Relaxed structures from a DFT study of the gas-phase insertion Al(CH3)2Cl + SiHCl → Al(SiHCl2)(CH3)2

They can include metastable forms and fragments. Learned potentials proposed many of the starting structures.

The reactants' complex (1 Al, 2 C, 2 Cl, 7 H and 1 Si atoms, singlet), relaxed in ωB97X-D3(BJ):
13
pbc="F F F"
Al 0.221 0.02 0.038
C 2.149 0.217 0.053
H 2.557 0.184 1.076
H 2.458 1.176 -0.398
H 2.638 -0.585 -0.526
C -0.959 0.014 -1.5
H -2.014 -0.12 -1.215
H -0.694 -0.8 -2.197
H -0.881 0.96 -2.062
Cl -0.65 1.436 1.634
Si -1.818 -0.371 2.471
H -2.686 -0.369 1.23
Cl -0.321 -1.761 1.397
